Computed values

We ran r2SCAN+rVV10 on wurtzite GaN alloyed with Mg and Ti at 8.33% and 8.33% of the cation sites, respectively ((0001) layer biaxially strained by -2%, one Ga$_{40}$Mg$_{4}$Ti$_{4}$N$_{48}$ quasirandom cell, no configurational averaging) and found that its volume per cation site is 22.36 Å³, its c/a ratio is 1.668, its mean internal parameter u is 0.3730 and its mean in-plane stress (positive if tensile) is -8.7 GPa.
When wurtzite GaN with Sr on 8.33% of the cation sites and Zr on 8.33% of the cation sites (stress-free, one quasi-random Ga40Sr4Zr4N48 cell, lowest unconstrained path found for polarization reversal in 48 formula units) is calculated with r2SCAN+rVV10, the volume per cation site (at the transition state) is 25.01 Å³, the c/a ratio (at the transition state) is 1.612 and the calculated band gap (at the transition state) is 1.82 eV.
When wurtzite GaN with Lu on 16.7% of the cation sites (stress-free, one quasi-random Ga40Lu8N48 cell, lowest unconstrained path found for polarization reversal in 48 formula units) is calculated with r2SCAN+rVV10, the volume per cation site (at the transition state) is 24.63 Å³, the c/a ratio (at the transition state) is 1.606 and the calculated band gap (at the transition state) is 2.14 eV.
When t-Hf$_{0.5}$Zr$_{0.5}$O$_{2}$:Fe (P42/nmc) with 12.5% Fe on the cation sublattice and 3.12% charge-compensating V_O on the O sublattice (zero stress, one Hf$_{14}$Zr$_{14}$Fe$_{4}$O$_{62}$ special quasirandom structure (SQS)) is calculated with r2SCAN+rVV10 (remark: the tetragonal cell is distorted, and is tetragonal only on average), the volume per cation site is 33.00 Å³ and the net spin moment of the cell (from a start with parallel spins) is 20 μB.
We ran r2SCAN+rVV10 on zinc-blende-type GaN alloyed with Zn and Si at cation fractions of 12.5% and 12.5%, respectively (zero stress, one Ga$_{36}$Zn$_{6}$Si$_{6}$N$_{48}$ special quasirandom structure (SQS)) and found that its volume per cation site is 22.12 Å³.
When tetragonal (P42/nmc) ZrO2 with Tm on 18.8% of the cation sites and compensating vacancies on 4.69% of the O sites (stress-free, one quasi-random Zr26Tm6O61 cell) is calculated with r2SCAN+rVV10 (remark: nearer to cubic than to tetragonal), the volume per cation site is 33.82 Å³.
When wurtzite Ga0.75Sc0.25N with In on 8.33% of the cation sites (stress-free, one quasi-random Ga32Sc12In4N48 cell, uniform polarization reversal through the layered hexagonal structure) is calculated with r2SCAN+rVV10, the volume per cation site (at the transition state) is 23.71 Å³, the c/a ratio (at the transition state) is 1.336 and the calculated band gap (at the transition state) is 1.85 eV.
When tetragonal (P42/nmc) ZrO2 with Ge on 6.25% of the cation sites, with the dopants filling adjacent cation planes in turn, normal to the polar phase's b axis (stress-free, Zr30Ge2O64 cell) is calculated with r2SCAN+rVV10, the volume per cation site is 33.29 Å³.
We ran r2SCAN+rVV10 on rock salt GaN with Er on 25% of the cation sites (stress-free, one quasi-random Ga36Er12N48 cell) and found that its volume per cation site is 21.91 Å³.
We ran r2SCAN+rVV10 on wurtzite AlN alloyed with Sc at 27.1% of the cation sites ((0001) film biaxially strained by 0%, one Al$_{35}$Sc$_{13}$N$_{48}$ SQS, P reversal in 48 f.u., lowest path found, path unconstrained) and found that its volume per cation site (at the transition state) is 22.83 Å³, its c/a ratio (at the transition state) is 1.567 and its calculated band gap (at the transition state) is 3.27 eV.
We ran r2SCAN+rVV10 on wurtzite GaN with Ca on 8.33% of the cation sites and Zr on 8.33% of the cation sites (stress-free, one quasi-random Ga40Ca4Zr4N48 cell) and found that its volume per cation site is 24.14 Å³, its c/a ratio is 1.600 and its mean internal parameter u is 0.3819.
We ran r2SCAN+rVV10 on polar orthorhombic (Pca21) ZrO2 with Sr on 3.12% of the cation sites and W on 3.12% of the cation sites (stress-free, one quasi-random Zr30SrWO64 cell) and found that its volume per cation site is 34.17 Å³ and its mean polar displacement of the anions from their fluorite sites is 0.282 Å.
When NaCl-type Al$_{0.67}$Sc$_{0.33}$N with Hf on 12.5% of cation sites, compensated by 4.17% cation-site vacancies (zero stress, one Al$_{24}$Sc$_{16}$Hf$_{6}$N$_{48}$ special quasirandom structure (SQS)) is calculated with r2SCAN+rVV10, the volume per cation site is 19.80 Å³.
We ran r2SCAN+rVV10 on wurtzite AlN alloyed with Ca and Zr at 12.5% and 12.5% of the cation sites, respectively (σ = 0, Al$_{36}$Ca$_{6}$Zr$_{6}$N$_{48}$ SQS (one configuration), lowest path found for P reversal of 48 f.u., no constraint on the path) and found that its volume per cation site (at the transition state) is 23.79 Å³, its c/a ratio (at the transition state) is 1.577 and its calculated band gap (at the transition state) is 2.44 eV.
We ran r2SCAN+rVV10 on wurtzite AlN alloyed with Mg and Hf at 8.33% and 8.33% of the cation sites, respectively ((0001) layer biaxially strained by 0%, one Al$_{40}$Mg$_{4}$Hf$_{4}$N$_{48}$ quasirandom cell, no configurational averaging) and found that its volume per cation site is 21.77 Å³, its c/a ratio is 1.576, its mean internal parameter u is 0.3864 and its mean in-plane stress (positive if tensile) is 0.0 GPa.
When polar orthorhombic (Pca21) ZrO$_{2}$ with Ca on 3.12% of the cation sites and compensating vacancies on 1.56% of the O sites ((111) layer biaxially strained by -2%, one Zr$_{31}$CaO$_{63}$ quasirandom cell, no configurational averaging) is calculated with r2SCAN+rVV10, the volume per cation site is 33.33 Å³, the mean polar displacement of the anions from their fluorite sites is 0.286 Å and the mean in-plane stress (positive if tensile) is -7.7 GPa.
We ran r2SCAN+rVV10 on P42/nmc-phase HfO$_{2}$ (tetragonal) (polar-phase (011) in-plane lattice, ε$_{∥}$ = -1%, this phase in its lowest-energy epitaxial orientation) (remark: the tetragonal cell is distorted, and is tetragonal only on average) and found that its volume per cation site is 33.56 Å³ and its mean in-plane stress (positive if tensile) is 3.5 GPa.
When zinc-blende-type AlN alloyed with Zn and Hf at cation fractions of 12.5% and 12.5%, respectively (zero stress, one Al$_{36}$Zn$_{6}$Hf$_{6}$N$_{48}$ special quasirandom structure (SQS)) is calculated with r2SCAN+rVV10, the volume per cation site is 22.21 Å³.
We ran r2SCAN+rVV10 on charge-compensated La/Ge co-doped polar orthorhombic ZrO$_{2}$ (Pca2_1) with La on 6.25% and Ge on 3.12% of cation sites and vacancies on 1.56% of O sites (cell relaxed to zero stress, single Zr$_{29}$La$_{2}$GeO$_{63}$ SQS, all units switched together via the tetragonal structure) and found that its volume per cation site (at the transition state) is 34.56 Å³ and its calculated band gap (at the transition state) is 4.15 eV.
We ran r2SCAN+rVV10 on wurtzite AlN alloyed with Lu at 16.7% of the cation sites ((0001) film biaxially strained by +3%, one Al$_{40}$Lu$_{8}$N$_{48}$ SQS, P reversal in 48 f.u., lowest path found, path unconstrained) and found that its volume per cation site (at the transition state) is 23.29 Å³, its c/a ratio (at the transition state) is 1.492 and its calculated band gap (at the transition state) is 3.33 eV.
We ran r2SCAN+rVV10 on wurtzite Al$_{0.83}$Sc$_{0.17}$N alloyed with In at 2.08% of the cation sites (σ = 0, Al$_{39}$Sc$_{8}$InN$_{48}$ SQS (one configuration), homogeneous P reversal, wurtzite → h-BN-like → inverted wurtzite) and found that its volume per cation site (at the transition state) is 20.96 Å³, its c/a ratio (at the transition state) is 1.292 and its calculated band gap (at the transition state) is 2.69 eV.
We ran r2SCAN+rVV10 on t-Hf$_{0.5}$Zr$_{0.5}$O$_{2}$:Y (P42/nmc) with 12.5% Y on the cation sublattice and 3.12% charge-compensating V_O on the O sublattice (film constrained in plane to the (001) net of the polar phase, biaxially strained by 0%, own lowest-energy orientation, alloy modeled by one Hf$_{14}$Zr$_{14}$Y$_{4}$O$_{62}$ SQS) (remark: the tetragonal cell is distorted, and is tetragonal only on average) and found that its volume per cation site is 34.11 Å³ and its mean in-plane stress (positive if tensile) is 1.6 GPa.
We ran r2SCAN+rVV10 on wurtzite AlN ((0001) film at 0% biaxial strain, lowest unconstrained path found for polarization reversal in 48 formula units) and found that its volume per cation site (at the transition state) is 21.05 Å³, its c/a ratio (at the transition state) is 1.626 and its calculated band gap (at the transition state) is 4.45 eV.
When Be-substituted Pbca Hf$_{0.5}$Zr$_{0.5}$O$_{2}$ (antipolar orthorhombic), Be/(all cations) = 9.38%, compensating O vacancy site fraction = 4.69% (zero stress, one Zr$_{15}$Hf$_{14}$Be$_{3}$O$_{61}$ special quasirandom structure (SQS)) is calculated with r2SCAN+rVV10, the volume per cation site is 33.22 Å³.
We ran r2SCAN+rVV10 on La/Ta co-substituted Pca2₁ HfO$_{2}$ (La on 6.25% of cation sites, Ta on 6.25% of cation sites) ((001) layer biaxially strained by -2%, one Hf$_{28}$La$_{2}$Ta$_{2}$O$_{64}$ quasirandom cell, no configurational averaging) and found that its volume per cation site is 32.88 Å³, its mean polar displacement of the anions from their fluorite sites is 0.293 Å and its mean in-plane stress (positive if tensile) is -9.8 GPa.
We ran r2SCAN+rVV10 on polar orthorhombic (Pca21) ZrO$_{2}$ with Lu on 12.5% of the cation sites and compensating vacancies on 3.12% of the O sites (zero stress, one Zr$_{28}$Lu$_{4}$O$_{62}$ special quasirandom structure (SQS)) and found that its volume per cation site is 34.30 Å³ and its mean polar displacement of the anions from their fluorite sites is 0.226 Å.
We ran r2SCAN+rVV10 on Lu-substituted Pbca HfO$_{2}$ (antipolar orthorhombic), Lu/(all cations) = 12.5%, compensating O vacancy site fraction = 3.12% (zero stress, one Hf$_{28}$Lu$_{4}$O$_{62}$ special quasirandom structure (SQS)) and found that its volume per cation site is 33.52 Å³.
We ran r2SCAN+rVV10 on polar orthorhombic (Pca21) HfO$_{2}$ with Ca on 3.12% of the cation sites and compensating vacancies on 1.56% of the O sites (Hf$_{31}$CaO$_{63}$ SQS (one configuration), (111) film strained biaxially by -1%, collective polarization reversal with role reversal of polar and spacer layers) (remark: the band's highest image may be no saddle) and found that its volume per cation site (at the transition state) is 33.17 Å³ and its calculated band gap (at the transition state) is 4.44 eV.
We ran r2SCAN+rVV10 on wurtzite AlN alloyed with Zn and Zr at 16.7% and 16.7% of the cation sites, respectively ((0001) layer biaxially strained by +1%, one Al$_{32}$Zn$_{8}$Zr$_{8}$N$_{48}$ quasirandom cell, no configurational averaging) and found that its volume per cation site is 22.96 Å³, its c/a ratio is 1.541, its mean internal parameter u is 0.3919 and its mean in-plane stress (positive if tensile) is 3.3 GPa.
When Ga$_{0.75}$Sc$_{0.25}$N (wurtzite), O content 12.5% of anion sites, compensating cation vacancies 4.17% of cation sites (σ = 0, Ga$_{34}$Sc$_{12}$N$_{42}$O$_{6}$ SQS (one configuration), homogeneous P reversal, wurtzite → h-BN-like → inverted wurtzite) is calculated with r2SCAN+rVV10, the volume per cation site (at the transition state) is 22.98 Å³, the c/a ratio (at the transition state) is 1.318 and the calculated band gap (at the transition state) is 2.12 eV.
When the nonpolar orthorhombic Pbcn polymorph of Hf$_{0.5}$Zr$_{0.5}$O$_{2}$ at cation fractions of 6.25% Y and 6.25% Ta (zero stress, one Hf$_{14}$Zr$_{14}$Y$_{2}$Ta$_{2}$O$_{64}$ special quasirandom structure (SQS)) is calculated with r2SCAN+rVV10, the volume per cation site is 36.80 Å³.
When wurtzite-structure ZnO ((0001) film, in-plane biaxial strain -1%, best (lowest) unconstrained path found for reversing P in 48 f.u.) is calculated with r2SCAN+rVV10, the volume per cation site (at the transition state) is 23.62 Å³, the c/a ratio (at the transition state) is 1.675 and the calculated band gap (at the transition state) is 1.19 eV.